Computed values

Formula & Symmetry & Case & Functional & Remark & Result \\
\hline
(0001) face of β-Si3N4 bearing 6.0 NH2 and 6.0 NH per 100 Å² & - & reaction N-H* + SiH3(NMe2) → N-SiH3* + HNMe2 (first ligand exchange), 1.50 nm² surface cell & transition-state theory on rev-vdW-DF2//r2SCAN+rVV10 & r2SCAN+rVV10 missed its lab check on barriers & log10 k for the surface reaction of the adsorbed reactant (k in s⁻¹, 300 °C) 3.0; log10 k for the surface reaction of the adsorbed reactant (k in s⁻¹, 400 °C) 4.3 \\
Pbcn HfO2 (111) slab in vacuum (4 cation layers) & - & indexed with a = 4.9 Å, b = 5.7 Å, c = 5.2 Å, no adsorbates & r2SCAN on r2SCAN+rVV10 geometries & not checked against measurements & E_rel of the parent crystal (reference: bulk monoclinic P21/c) 92.7 meV per cation \\
(101) surface of α-cristobalite SiO2 with a single-silanol density of 4.9 nm⁻² & - & surface O atom (bonded to Si, and to Si of the adsorbate; 0.4 Å below the adsorbate-free surface's top heavy atom) beside the adsorbed product of the step O-SiMe3* + SiCl4 → O-SiCl3* + SiMe3Cl (earlier: SiMe3(NMe2) binds at O-H and loses NMe2 as HNMe2), adsorption density 0.61 nm⁻² & r2SCAN+rVV10 & the product may have lower forms & d(O–Si) 1.63 Å; interatomic distance of the O-Si bond (substrate to adsorbate) 1.60 Å \\
a-In-Zn-O (In:Zn = 2:1) containing an H_i defect & - & mean value over the sites & HISS + transition-state theory with r2SCAN prefactors & a learned potential made the glass; not checked against measurements; only 9 of 32 sites gave a value; in r2SCAN it would probably ionise first at most sites; a larger cell would probably lower r2SCAN's barrier at most sites & log10 rate constant (s⁻¹) at 100 °C for transfer of H from metal to oxygen forming OH, lowest-barrier path, charge state -1 -5.3; log10 rate constant (s⁻¹) at 250 °C for transfer of H from metal to oxygen forming OH, lowest-barrier path, charge state -1 0.1; log10 rate constant (s⁻¹) at 400 °C for transfer of H from metal to oxygen forming OH, lowest-barrier path, charge state -1 3.2 \\
bare Ru(0001) & - & reaction MoCl5 → MoCl4* + Cl* at a full inhibitor layer of butanal (bound by butanal → C4H7O* + ½ H2; 3.8 per nm²), 1.57 nm² cell, gas at 10 Pa & transition-state theory on r2SCAN+rVV10 & not checked against measurements; a higher saddle may lie on the way; from a constrained structure, not a true saddle; the adsorbed precursor is ionized, so this holds only at about one per cell; the inhibitors move aside, over an unknown barrier; the top may be a constrained point on the way into the layer; with estimated vibrations & log₁₀ of the Arrhenius prefactor for the surface reaction starting from the adsorbed state, in s⁻¹, at 400 °C 12.2; log10 k_fwd (k_fwd in s⁻¹, adsorbed reactant) at 400 °C 11.4 \\
alpha-Al2O3 & R-3c & As on O's site, in its lowest form at each charge & r2SCAN meta-GGA & not checked against measurements & (0/-) thermodynamic transition level above the valence band edge 3.92 eV; pressure coefficient of the (0/-1) transition level relative to the valence band maximum 19 meV/GPa; rate of change with pressure of E_C − E_T for the (0/-1) level 31 meV/GPa \\
gas-phase dissociative electron attachment e⁻ + InBr3(OMe2) → InBr2(OMe2) + Br⁻ & - & - & B2GP-PLYP-D3(BJ)//ωB97X-D3(BJ) & not checked against measurements & thermochemical onset at 0 K 0.19 eV \\
AlN(10-10), with one NH2 on each top Al and one H on each top N, after replacing 1.1 NH2 per nm² by F & - & surface unit cell of 0.93 nm² & RPBE//r2SCAN+rVV10 & - & shift of the vacuum level from the unmodified surface, relative to the potential deep in the slab 0.26 eV \\
boron nitride & F-43m, cubic & boron-site vacancy, charge -1, spin 1, about Cs symmetry, nucleus: N with 3 B at 1.49 to 1.51 Å, 2.76 Å from the atom with the most spin & HSE06 hybrid DFT & - & a_iso(¹⁴N) 19.9 MHz; ¹⁴N anisotropic hyperfine constant b (A∥ = a + 2b) 9.68 MHz; ¹⁴N quadrupole coupling constant e²qQ/h -0.55 MHz; asymmetry of the EFG tensor 0.58; integrated spin magnetization in the atom's Voronoi volume 0.360 electrons; integrated s spin density inside the atomic PAW sphere 0.018 electrons \\
carbon & Fd-3m, cubic & substitutional bismuth dopant & HSE06 hybrid DFT & not converged with the cell's size; this method missed its lab check on levels & ZPL position for hole capture by a center of charge 0 4.57 eV; relaxation energy for hole capture in charge state 0 0.30 eV; mean phonon energy ħω for hole capture at q = 0 131 meV; lower bound on the Huang–Rhys factor S for hole capture in charge state 0 2.3; classical barrier for nonradiative hole capture in charge state 0 15.10 eV; emission maximum assuming radiative hole capture by a center of charge 0 4.27 eV \\
gas-phase reaction Ba(thd)2 → Ba(thd) + thd & - & thd: 2,2,6,6-tetramethyl-3,5-heptanedionato & ωB97M(2)//PBE0-D3(BJ) & not checked against measurements & bond dissociation enthalpy, ΔH_298 476.4 kJ/mol \\
amorphous In2O3 (a-In2O3) & - & O atom (of a hydroxyl; neighbours In at 2.10 Å (which has 4 O), In at 2.13 Å (5 O); H at 0.983 Å; 0.98 Å from the defect) at interstitial H (charge +1; as a hydroxyl; nearest metals In at 2.7 Å, In at 2.8 Å, In at 3.1 Å, In at 3.2 Å and In at 3.2 Å), 1 eV broadening applied, energy calibrant: measured ZnO peak & r2SCAN with a full core hole & not checked against measurements; a learned potential made the glass; includes a lasting rearrangement of the glass & O K-edge XANES peak height (absolute cross section, peak 1 of 3) 0.69 Mb; σ_peak (O K-edge, 2nd of 3 peaks) 1.49 Mb; peak absorption cross section σ_peak at the oxygen K edge (3rd peak out of 3) 0.55 Mb \\
the aqueous cleavage of the Si-H bond of SiH-H on an edge of a ten-atom cage cut from silicon and capped with H, as on a (100) face (a cluster model of silicon) by OH⁻ & - & 3 further explicit waters, etchant at 1 mol/L, associative path & PBE0-D3(BJ)/SMD//B3LYP-D4 & this method missed its lab check & ΔG_RC relative to isolated reactants (T = 25 °C) 29.3 kJ/mol; ΔG_TS1 relative to the sum of the isolated reactants (Si–O bond making, T = 25 °C) 58.8 kJ/mol; ΔG of the first intermediate (adduct) vs. separated reactants at 25 °C 27.4 kJ/mol; Gibbs free energy of TS2 (Si–H bond cleavage) relative to the separated reactants at 25 °C 68.6 kJ/mol; Gibbs energy of the 2nd intermediate with respect to the infinitely separated reactants at 25 °C (bond ruptured, new group attached to the centre) 48.1 kJ/mol; ΔG(separated reactants → product complex) at 25 °C -54.4 kJ/mol \\
α-gallium oxide & R-3c, rhombohedral & antimony dopant on a gallium site, 1 × 10²⁰ neutral defects per cubic centimeter & r2SCAN + T-matrix and Boltzmann transport & this method missed its lab check & average phonon-defect scattering rate at 1.5 THz 1.3 ns⁻¹; average phonon-defect scattering rate at 2 THz 4.8 ns⁻¹; average phonon-defect scattering rate at 3 THz 86 ns⁻¹; average phonon-defect scattering rate at 4 THz 110 ns⁻¹; average phonon-defect scattering rate at 6 THz 59 ns⁻¹; average phonon-defect scattering rate at 8 THz 100 ns⁻¹ \\
a-InGaZnO (In:Ga:Zn = 3:1:2) & - & Zn atom (neighbours O at 1.99, 2.06, 2.09 and 2.44 Å; H at 1.71 Å; nearest metal Zn at 2.85 Å; 1.71 Å from the defect) at interstitial H (charge -1; as H on metal; nearest metals Zn at 1.7 Å, In at 1.9 Å, In at 2.8 Å, Zn at 3.0 Å and Zn at 3.2 Å) & r2SCAN meta-GGA & such values missed their lab check; a learned potential made the glass; usually not the lowest form at this charge; includes a lasting rearrangement of the glass & ⁶⁷Zn NQCC (C_Q) -13.3 MHz; asymmetry η_Q of the quadrupole coupling tensor 0.10 \\
amorphous Ga-Zn oxide (Ga:Zn = 5:1) & - & O atom (bonded to 3 Ga; 3.08 Å from the defect) at an O vacancy holding one H (charge +1; as H on metal; the missing O was bonded to 3 Ga; nearest metals Ga at 1.8 Å, Ga at 2.2 Å, Ga at 2.4 Å, Ga at 3.3 Å and Ga at 3.5 Å) & r2SCAN meta-GGA & such values missed their lab check; a learned potential made the glass & ¹⁷O QCC (C_Q) 6.34 MHz; asymmetry η_Q of the quadrupole coupling tensor 0.18 \\
solid Ni(C6H9O2)2 (C6H9O2 has SMILES CC(=O)C(C)=C(C)[O-]) & - & molecular crystal in the P-1 structure, primitive cell of 1 formula unit & rev-vdW-DF2 & - & volumetric mass density 1.548 g cm⁻³; frequency of the lowest optical mode at the Γ point 55 cm⁻¹ \\
Y/V co-doped tetragonal ZrO2 (P42/nmc) with 3.12% Y and 3.12% V on the cation sites & - & fully relaxed Zr30YVO64 supercell, one special quasi-random structure & r2SCAN meta-GGA & the same calculation in r2SCAN+rVV10 missed its lab check & one third of the trace of the static dielectric tensor at fixed strain 46.3; smallest principal component of the clamped static dielectric tensor 20.2; intermediate principal clamped static permittivity ε^S 58.2; maximum principal value of the clamped static dielectric tensor (constant strain) 60.4 \\
monolayer WS2 & - & recoil ejection of S from the surface, kick 25° from the outward normal at a random open azimuth to the S atom, which has 3 S-W bonds to the surface and is outermost, 1.39 nm² cell at 0 K, one trajectory after a recoil of 6.614 eV & r2SCAN molecular dynamics & - & displacement of S along the outward surface normal after 10.34 fs 0.56 Å; displacement of S along the outward surface normal after 21.75 fs 1.02 Å; displacement of S along the outward surface normal after 43.32 fs 1.54 Å; displacement of S along the outward surface normal after 77.3 fs 2.02 Å; displacement of S along the outward surface normal after 124.01 fs 2.54 Å; displacement of S along the outward surface normal after 174.97 fs 3.04 Å \\
TeH(SH)⁻(g) → Te(SH)(g) + H⁻(g) & - & - & ωB97M-V//ωB97X-D3(BJ) & not checked against measurements & reaction energy for dissociation at 0 K 2.84 eV \\
gas-phase oxidative addition WCp2 + H2 → WH2Cp2 & - & - & transition-state theory with Eckart tunneling on PW6B95-D3(BJ)//ωB97X-D3(BJ) & the same calculation in ωB97M-V missed its lab check on rates; spin-contaminated; needs a change of spin, so may be far slower; may be far slower at low pressure; strong spin-orbit coupling is left out & log10 of the HPL rate coefficient (cm³ molecule⁻¹ s⁻¹) on the singlet PES at 100 °C -17.0; log10 of the HPL rate coefficient (cm³ molecule⁻¹ s⁻¹) on the singlet PES at 200 °C -15.7; log10 of the HPL rate coefficient (cm³ molecule⁻¹ s⁻¹) on the singlet PES at 300 °C -14.9; log10 of the HPL rate coefficient (cm³ molecule⁻¹ s⁻¹) on the singlet PES at 400 °C -14.3 \\
the reaction CH2* → CH* + H* on Mo/N-terminated β-Mo2N(001) & - & - & optB88-vdW//rev-vdW-DF2 & the same calculation in rev-vdW-DF2 missed its lab check & E_TS − E_IS, with the adsorbed reactant as initial state 0.10 eV \\
4H-silicon carbide & - & hydrogen interstitial neighboring a nitrogen interstitial, M_tot = 1 μ_B at q = +1, M_tot = 0 μ_B at q = 0 & HSE06 + one-dimensional multiphonon theory & other routes probably dominate; such values missed their lab check badly, and real capture can be far faster & direct multiphonon electron capture cross-section at 300 K, charge state +1 1.6e-24 cm²; direct multiphonon electron capture cross-section at 150 K, charge state +1 1.8e-24 cm²; direct multiphonon electron capture cross-section at 450 K, charge state +1 3.6e-24 cm²; direct multiphonon rate coefficient for electron capture at T = 300 K into the defect with initial charge q = +1 3.1e-17 cm³/s; E_σ for electron capture near 300 K, initial charge state q = +1 0.03 eV \\
F on O's site in amorphous In-Ga oxide (In:Ga = 2:1) & - & at an O site originally bonded to Ga at 1.90 Å, In at 2.03 Å, In at 2.18 Å & r2SCAN meta-GGA & a learned potential made the glass; not checked against measurements; one site in one model & V_O filling energy per ½F2 (charge 0 vacant, +1 occupied, ε_F at the CBM, negative if energy is released) -4.87 eV; V_O filling energy per ½F2 (charge +2 vacant, +1 occupied, ε_F at the CBM, negative if energy is released) -4.20 eV \\
rhodium & Fm-3m, cubic & rhodium self-interstitial, lowest-energy non-dumbbell interstitial found, in an open site & r2SCAN meta-GGA & not checked against measurements & energy of formation 6.05 eV \\
Si46N32C26H28 model of a-SiCN:H at 21 at% H & - & one H2O molecule, closest guest–host pair H···N at 1.52 Å, in one cell's bottleneck, bounded by a ring of 9 Si, 4 C and 5 N and centred 1.68 Å from the nearest atom of the glass without the guest & transition-state theory on r2SCAN+rVV10 & not checked against measurements; the glass is a bond-switching model; for the intact gas, which may also react with the glass; uncertain by an order of magnitude or more; a real film may be far more permeable & log₁₀[P/(mol m⁻¹ s⁻¹ Pa⁻¹)] (that cell, dilute gas, 200 °C) -22.9; log₁₀[P/(mol m⁻¹ s⁻¹ Pa⁻¹)] (that cell, dilute gas, 400 °C) -20.7 \\
gaseous S(OH) & - & name: hydroxosulfur & ωB97M-V//ωB97X-D3(BJ) & - & weight of S-centered 3p orbitals in the vertical-ionization hole orbital 91 %; weight of O-centered 2p orbitals in the vertical-ionization hole orbital 7 %; RMS radius of the orbital vacated by vertical ionization 1.3 Å \\
amorphous In-Ga-Zn oxide (In:Ga:Zn = 2:2:1) & - & O atom (of a hydroxyl; neighbours Zn at 1.99 Å (which has 4 O), In at 2.17 Å (5 O), In at 2.59 Å (6 O); H at 1.010 Å; 1.01 Å from the defect) at interstitial H (charge +1; as a hydroxyl; nearest metals Zn at 2.4 Å, In at 2.6 Å, In at 2.7 Å, Zn at 2.8 Å and Ga at 2.9 Å) & r2SCAN with half a core hole & such values missed their lab check; a learned potential made the glass & ΔE_onset (O K-edge XAS, relative to the same atom without the defect) 1.70 eV; O K-edge XAS spectral centroid relative to that of the same atom in the absence of the defect 1.22 eV \\
formation of Al(CH3CH(CH2)CH3)* and CH3* from Al(CH3CH(CH2)CH3)(CH3)* on the Al3Ta(110) surface terminated by aluminum & - & - & harmonic transition-state theory on r2SCAN+rVV10//rev-vdW-DF2 & the same calculation in rev-vdW-DF2 missed its lab check on barriers; no saddle, as the path falls straight to the products & log₁₀ of the forward rate constant k_f (s⁻¹) at 200 °C 10.0; log₁₀ of the forward rate constant k_f (s⁻¹) at 300 °C 10.8; log₁₀ of the forward rate constant k_f (s⁻¹) at 400 °C 11.1; 300 °C reverse rate constant per site at unit coverages, log10(k/s⁻¹) 13.0 \\
otherwise H-covered Ge(111) & - & reaction CH3* + H* → CH4(g) (recombinative desorption) at two neighbouring top atoms (Ge-CH3 and Ge-H), 1.25 nm² cell & rev-vdW-DF2//r2SCAN+rVV10 & r2SCAN+rVV10 missed its lab check on barriers & energy barrier 2.30 eV; activation energy of the reverse reaction starting from the adsorbed products 1.57 eV \\
hydrogen transfer from adsorbed Ta(NH)F2 to the N-terminated ε-TaN(10-11) surface to form adsorbed TaNF2 & - & - & r2SCAN+rVV10//rev-vdW-DF2 & this method puts whole depositions too far uphill & reaction energy at infinite separation of the adsorbed species -0.85 eV \\
a free-standing (010) film of 4 cation layers cut from polar orthorhombic (Pca21) ZrO2 & - & polar axis c, with 2 × (O replaced by 2 F) on each face per 27 Å² cell & r2SCAN+rVV10 & not checked against measurements; it may have no barrier to the lower form; only metastable; the k-mesh can miss a band edge & electron affinity χ referenced to the bulk CBM on the side with the higher vacuum level 5.36 eV; electron affinity (EA) based on the bulk conduction band edge, on the side where the vacuum level is lower 3.60 eV \\